r2SCAN run on O at a Σ = 13 (320)[001] symmetric tilt GB in face-centred cubic Cu, 1 solute atom per 0.69 nm² (remark: this method missed its lab check) finished: solute trapping energy at the most stable trap site relative to an interstitial site in bulk Cu, negative if trapped = -1.14 eV
r²SCAN+rVV10 run on bare TiN(100), hexanethiol adsorbed, 1.16 nm² cell (remark: crowded by its periodic images) finished: minimum S(molecule)–Ti(surface) distance = 2.69 Å, net Bader charge on the adsorbed molecule = -0.07 e
DD-PBE0 on HSE06 geometries run on GaN, Co substitutional on Ga (Co_Ga), charge -1, spin 3/2, about C3v symmetry, nucleus: Co with 4 N at 2.02 to 2.03 Å, part of the defect and with the most spin (remark: transition-metal guests' couplings missed their lab check; the orbital term is left out, and may be large) finished: ⁵⁹Co isotropic hyperfine parameter a = -114 MHz, axial hyperfine interaction constant b for Co-59 (A∥ = a + 2b) = -2.23 MHz
RPBE//r²SCAN+rVV10 run on amorphous InGaZnO4 slab with an areal density of 6.9 OH per nm², etch step *In + *OH + HF(g) + NH3(g) → *In-F + H2O(g) + NH3(g) (HF turning OH into H2O, with NH3 as the proton's relay, with its F going to In), 1.16 nm² supercell (remark: not checked against measurements; a better way to the gas may need less; one patch of a glass that a learned potential made; other bonds change too; the surface is metastable, as it has a lower form) finished: energy required to desorb both product molecules into the gas phase = 0.60 eV
HSE06 (partly with r²SCAN force constants) + T-matrix and Boltzmann transport run on α-Ga2O3 in R-3c, P substitutional on Ga (P_Ga), defects of charge +2, no scattering by free electrons or holes, mean over crystal directions (remark: the same calculation in r2SCAN missed its lab check on dopants that give free carriers; the defect's scattering is probably a little low) finished: phonon thermal conductivity at room temperature and a defect density of 1 × 10¹⁷ cm⁻³ = 14.7 W/m-K, lattice thermal conductivity at room temperature for a defect concentration of 1 × 10¹⁸ cm⁻³ = 14.7 W/m-K, lattice thermal conductivity κl (300 K, 1e19 defects/cm³) = 14.5 W/m-K, lattice thermal conductivity κL (300 K, 1e20 defects/cm³) = 13.4 W/m-K, lattice thermal conductivity at room temperature for a defect concentration of 1 × 10²¹ cm⁻³ = 9.25 W/m-K
RPBE ΔSCF on r²SCAN+rVV10 geometries run on Ru(0001), with a quarter layer of O in hcp hollows (2×2), C atom (bonded to 2 H and 2 C; one of 2 alike) of intact adsorbed trimethyl(pyrrolidino)silane, coverage 0.99 per nm² (remark: not checked against measurements) finished: core-level C 1s binding-energy shift (relative to C bonded to 2 H and 2 C in gaseous SiMe3(NC4H8), after adding the adsorbate-free surface's work function) = -0.67 eV
PBE0-D3(BJ)//ωB97X-D3(BJ) run on formation of a rearranged Nb(O)H2⁺ ion via e⁻ + Nb(O)H3 → Nb(O)H2⁺ + H + 2e⁻ in the gas phase (remark: not checked against measurements; a ground state's spin is unsure) finished: thermodynamic threshold energy at 0 K = 10.65 eV
HSE06 run on Si, Al at a substitutional site paired with Zn at a substitutional site (Al_Si–Zn_Si), charge 0, spin 1/2, about Cs symmetry, nucleus: Si with 4 Si at 2.35 to 2.36 Å, 3.8 Å from the atom with the most spin, mean of 2 alike (remark: the cell is far too small for this state; the isotropic part lacks core polarization) finished: ²⁹Si A-tensor principal component of least magnitude = -1.24 MHz, ²⁹Si principal hyperfine coupling constant (intermediate in magnitude) = -1.61 MHz, largest-magnitude principal value of the ²⁹Si hyperfine tensor = -12.8 MHz
r²SCAN on r²SCAN+rVV10 geometries run on gaseous dichlorosilane (SiH2Cl2), Cl atom (bonded to Si; one of 2 alike), in the isolated-molecule limit finished: Cl Bader charge (ground state) = -0.75 e, Bader atomic charge q(Cl) in the core-hole final state, hole charge counted = 0.05 e
scalar-relativistic Hartree-Fock run on isolated neutral O–Lu diatomic system, lowest-energy state found, zero impact parameter, as a function of c.m. collision energy (remark: not checked against measurements) finished: apsis of the collision at 1 eV = 1.420 Å, apsis of the collision at 3 eV = 1.371 Å, apsis of the collision at 10 eV = 1.250 Å, apsis of the collision at 30 eV = 1.077 Å, apsis of the collision at 100 eV = 0.862 Å, apsis of the collision at 300 eV = 0.671 Å
r²SCAN + transition-state theory run on oxygen vacancy in amorphous In–Ga–Zn–O (In:Ga:Zn = 2:3:1), sample #4, 174 atoms (remark: a learned potential made the glass; not checked against measurements; corrected for the glass's own relaxation) finished: log10 of the effective defect diffusivity in cm²/s at 100 °C, Fermi level at the conduction band minimum, including trapping at charge 0 = -18.8, log10 of the effective defect diffusivity in cm²/s at 200 °C, Fermi level at the conduction band minimum, including trapping at charge 0 = -14.9, log10 of the effective defect diffusivity in cm²/s at 300 °C, Fermi level at the conduction band minimum, including trapping at charge 0 = -12.4, log10 of the effective defect diffusivity in cm²/s at 400 °C, Fermi level at the conduction band minimum, including trapping at charge 0 = -10.7
ωB97M-V without VV10//ωB97X-D3(BJ) run on gaseous Al(NCO)2, name: bis(isocyanato)aluminium (remark: not checked against measurements) finished: α_iso (static, electronic) = 11.4 Å³
r²SCAN+rVV10//rev-vdW-DF2 run on elementary step *Al(CH3CH(CH2)CH3)Cl → *Al(CH3CH(CH2)CH3) + *Cl on the Al termination of RuAl(100) (remark: the same calculation in rev-vdW-DF2 missed its lab check) finished: activation energy from the adsorbed reactant = 0.68 eV
RPBE run on manganese diffusion along the coincidence-site-lattice interface between copper (111) and nitrogen-terminated TiN(111), domain-matched at 4:3 surface unit cells, 30° twist, TiN carrying strains of -2.4% and -2.4% (remark: the same calculation in r2SCAN missed its lab check; an idealized interface) finished: Mn_Cu–V_Cu pair migration barrier along [-101] = 0.80 eV, Mn_Cu–V_Cu pair migration barrier along [1-21] = 0.80 eV
r²SCAN ΔSCF on r²SCAN+rVV10 geometries run on clean (010)-oriented NiSi surface (Pnma convention, b shorter than a and c), C atom (bonded to H, O and 2 C) of intact adsorbed iPrOH, adsorption density 0.89 nm⁻² (remark: its lab check passed, but had no case like this; the thin slab distorts; the surface is metastable, as it has a lower form) finished: C 1s XPS peak position on a Fermi-referenced binding-energy scale calibrated with one measured line = 287.16 eV
CCSD(T)//ωB97X-D3(BJ) run on gaseous C6H5I, name: iodobenzene finished: ionisation energy (vertical) = 8.80 eV, ionization energy (adiabatic) = 8.71 eV